Computed values

NiBe (Pm-3m) by r2SCAN meta-GGA (remark: metallic, and in good metals electrons carry most of the heat) -> B/G 2.81, speed of sound (longitudinal) 6.73 km s⁻¹, shear-wave speed c_s 3.30 km s⁻¹, average speed of sound 3.71 km s⁻¹, Debye temperature θ_D 538 K, amorphous limit of the lattice thermal conductivity 1.8 W/(m·K)
Th2Mn2Ge2C (#12) by r2SCAN meta-GGA -> thorium electric field gradient (V_zz) -17.6 ×10²¹ V/m², η of the EFG at Th 0.50, size of the Th NMR quadrupolar coupling C_Q 1321 MHz, highest nuclear quadrupole resonance frequency of thorium 379 MHz, manganese electric field gradient (V_zz) -5.06 ×10²¹ V/m², η of the EFG at Mn 0.03
PbCuAs2O7 (#14) by r2SCAN+U -> shortest As–O distance 1.66 Å, shortest Cu–O distance 1.96 Å, shortest Pb–O distance 2.49 Å
La6TcI10 (#2) by r2SCAN+rVV10 -> technetium electric field gradient (V_zz) 1.23 ×10²¹ V/m², η of the EFG at Tc 1, size of the Tc NMR quadrupolar coupling C_Q 3.83 MHz, highest nuclear quadrupole resonance frequency of technetium 0.584 MHz
BaTi4N6 (Cmcm) by r2SCAN meta-GGA -> elastic tensor component C44 116 GPa, elastic tensor component C55 103 GPa, elastic tensor component C66 90.1 GPa
NaDyNiWO6 (#4) by r2SCAN+U (remark: 4f moments left out) -> d ln μ/d ln V of the magnetic moment μ 0.01, modulus of hydrostatic compression 152 GPa
CsRbSb2O4 (C2) by r2SCAN meta-GGA -> b-axis electron effective mass 0.82 m_0, electron effective mass in a direction tilted 6 degrees from the c axis 1.1 m_0, effective electron mass at 6° to the a* axis 2.3 m_0
SrNiAl2 (#63) by r2SCAN meta-GGA -> compression modulus 60 GPa